Computed values

At the PET-OMAD-S+D3(BJ) (machine-learned potential) level, AlGa3Te2SSe (Cm) shows a shear modulus (Hill average) of 19.62 GPa, a Young's modulus (Hill average) of 49.36 GPa, a highest zone-centre vibration of the computed cell of 399.0 cm⁻¹, an energy of mixing from AlGa3Te3Se and AlGa3S3Se in the P3m1 structure of 20.55 meV/atom and a Poisson's ratio (Hill average) of 0.258.
At the GGA-PBEsol level, MgHg2ZnTe4 (R3m) shows a shear modulus (Hill average) of 14.48 GPa, a Young's modulus (Hill average) of 38.92 GPa, an elastic constant C11 of 64.77 GPa, an elastic constant C12 of 32.31 GPa, an elastic constant C13 of 27.71 GPa and an elastic constant C33 of 69.28 GPa.